Computed values

Calculations on ordered CuI₀.₂₅Br₀.₇₅ [P4̄3m, cubic] with PBEsol yield a ΔH_f of -0.32 eV per atom.
Calculations on Ta₂VMoC₂ [P3m1, trigonal] with r²SCAN yield a ΔH_f of -0.53 eV per atom.
With PBE, we obtain for GaYN₂ [P4̄m2, tetragonal] (remark: doubtful: it includes the strain energy of another functional's geometry) a ΔH_f of -0.82 eV per atom.
Calculations on NbMo [Pm3̄m, cubic] (1 + 1 superlattice) with r²SCAN yield a ΔH_f of -0.13 eV per atom.
With PET-OMAD-S (machine-learned potential), we obtain for α-lithium magnesium nitride [F4̄3m, cubic] a ΔH_f of -0.72 eV per atom.
With PBE, we obtain for ordered Si₀.₂₅Ge₀.₇₅O₂ [Immm, orthorhombic] (remark: doubtful: it includes the strain energy of another functional's geometry) a ΔH_f of -1.82 eV per atom.
With PBE, we obtain for RuIr [P3̄m1, trigonal] a ΔH_f of -0.02 eV per atom.
Calculations on Al2NP [R-3m] with PBEsol yield a ΔH_f of -0.53 eV per atom.
With PET-OMAD-S (machine-learned potential), we obtain for ordered Na₀.₅Li₁.₅S [Pn3̄m, cubic] a ΔH_f of -1.22 eV per atom.
With LAK, we obtain for ordered Mg₀.₅Zn₀.₅Se [R3m, rhombohedral] a ΔH_f of -1.16 eV per atom.
Calculations on anti-CdI2-type tantalum hemicarbide with LDA yield a ΔH_f of -0.64 eV per atom. Experiment gives Ta2C (P-3m1) a formation enthalpy of -48.5 kcal/mol, or -0.701 eV/atom (298 K).
Calculations on WGeSi [I4mm] with revPBE yield a ΔH_f of -0.08 eV per atom.